Simulation summary

HSE06 gives the complex formed by zirconium incorporated on the silicon sublattice and a missing oxygen atom in low quartz (silica) (charge -1, spin 1/2, about C1 symmetry, nucleus: O with 2 Si at 1.60 to 1.68 Å, 3.91 Å from the atom with the most spin) a PAW-sphere p spin population of the atom of 0.006 electrons. HSE06 predicts that antisite gallium on the nitrogen sublattice in hexagonal gallium nitride (charge +3, spin 1/2, about Cs symmetry, nucleus: N with 4 Ga at 1.89 to 1.97 Å, 4.21 Å from the atom with the most spin) (remark: this charge is never the stable one) has a PAW-sphere p spin population of the atom of 0.009 electrons. HSE06 predicts that copper incorporated on the hafnium sublattice in baddeleyite-type hafnium oxide (charge +1, spin 1, about C1 symmetry, nucleus: O with 2 Hf at 2.06 to 2.09 Å and 1 O at 2.30 Å, 2.71 Å from the atom with the most spin) (remark: a lower, rearranged state exists; the ground state is unsure) has a PAW-sphere p spin population of the atom of 0.612 electrons. HSE06 gives P on Si's site next to a vacancy of N in beta-Si3N4 [P63/m] (charge -1, spin 1/2, on the N site with 3 Si at a mean 1.74 Å, about C1 symmetry, nucleus: N with 3 Si at 1.72 to 1.81 Å, 3.3 Å from the atom with the most spin) (remark: this charge is never the stable one) a PAW-sphere p spin population of the atom of 0.019 electrons. HSE06 gives the complex formed by germanium incorporated on the aluminum sublattice and a missing oxygen atom in alpha-alumina [R-3c] (charge -2, spin 1/2, about C1 symmetry, nucleus: O with 3 Al at 1.77 to 1.85 Å, 2.41 Å from the atom with the most spin) a PAW-sphere p spin population of the atom of 0.063 electrons. HSE06 predicts that the complex formed by carbon incorporated on the nitrogen sublattice and carbon incorporated on the nitrogen sublattice in disilicon dinitride oxide [Cmc21] (charge +1, spin 1/2, about C1 symmetry, nucleus: N with 3 Si at 1.70 to 1.73 Å, 2.91 Å from the atom with the most spin) (remark: this charge is never the stable one) has a PAW-sphere p spin population of the atom of 0.014 electrons. HSE06 predicts that aluminum incorporated on the tin sublattice in rutile tin dioxide (charge +1, spin 1, about C1 symmetry, nucleus: O with 1 Al at 2.09 Å and 2 Sn at 2.21 to 2.23 Å, with the most spin, mean of 2 alike) has a PAW-sphere p spin population of the atom of 0.720 electrons. HSE06 gives O on C's site next to P on Si's site in 4H-SiC [P63mc] (4H polytype, charge +2, spin 1/2, on the hexagonal site of C and the quasi-cubic site of Si, about Cs symmetry, nucleus: O with 3 Si at 1.84 Å, part of the defect, 2.62 Å from the atom with the most spin) a PAW-sphere p spin population of the atom of 0.046 electrons. HSE06 gives copper incorporated on the gallium sublattice in β-gallium oxide (charge +1, spin 3/2, on the Ga site with 6 O at a mean 2.00 Å, about Cs symmetry, nucleus: O with 2 Ga at 1.84 to 1.94 Å and 1 Cu at 1.95 Å, 1.95 Å from the atom with the most spin, mean of 2 alike) a PAW-sphere p spin population of the atom of 0.150 electrons. HSE06 gives antimony incorporated on the hafnium sublattice in HZO [Pc] (polar orthorhombic phase, Hf and Zr in alternate (001) planes, charge -2, spin 1/2, about C1 symmetry, nucleus: O with 2 Zr at 2.11 to 2.16 Å, 1 Hf at 2.19 Å and 1 Sb at 2.36 Å, 5.43 Å from the atom with the most spin) (remark: this charge is never the stable one; a lower, rearranged state exists) a PAW-sphere p spin population of the atom of 0.003 electrons. HSE06 predicts that the complex formed by nitrogen incorporated on the oxygen sublattice and silicon incorporated on the gallium sublattice in IGZO [P2/m] (Ga and Zn ordered in rows, charge +1, spin 1/2, on the O site with 2 Ga and 2 Zn at a mean 2.03 Å, about C1 symmetry, nucleus: O with 1 Ga at 1.85 Å and 2 Zn at 1.95 to 1.96 Å, 2.67 Å from the atom with the most spin) has a PAW-sphere p spin population of the atom of 0.054 electrons. HSE06 gives antisite nitrogen on the aluminum sublattice in 2H-aluminum nitride (charge -1, spin 1/2, about Cs symmetry, nucleus: N with 2 N at 1.45 Å, part of the defect and with the most spin) a PAW-sphere p spin population of the atom of 0.463 electrons. HSE06 predicts that a missing silicon atom in zircon-type hafnium silicate (charge 0, spin 1, about C1 symmetry, nucleus: O with 1 O at 1.21 Å, part of the defect and with the most spin) (remark: a lower, rearranged state exists; the state is in doubt) has a PAW-sphere p spin population of the atom of 0.916 electrons. HSE06 gives silver incorporated on the zinc sublattice in zincite (zinc oxide) (charge +1, spin 1, about Cs symmetry, nucleus: O with 3 Zn at 2.02 Å and 1 Ag at 2.13 Å, 2.13 Å from the atom with the most spin, mean of 2 alike) a PAW-sphere p spin population of the atom of 0.350 electrons. HSE06 gives an oxygen–titanium divacancy in anatase (titanium dioxide) (charge -1, spin 1/2, about Cs symmetry, nucleus: O with 3 Ti at 1.93 to 2.00 Å, 2.66 Å from the atom with the most spin, mean of 2 alike) (remark: this charge is never the stable one) a PAW-sphere p spin population of the atom of 0.036 electrons. HSE06 gives an oxygen–zirconium divacancy in baddeleyite (zirconia) (charge -1, spin 1/2, on the O site with 3 Zr at a mean 2.09 Å, about C1 symmetry, nucleus: O with 3 Zr at 2.06 to 2.17 Å, 2.6 Å from the atom with the most spin) (remark: this charge is never the stable one) a PAW-sphere p spin population of the atom of 0.038 electrons.